DFT results

Within HSE06, Ga7P6Sb (R3m) (remark: doubtful: it includes the strain energy of another functional's geometry) is found to have a formation energy of -0.43 eV per atom.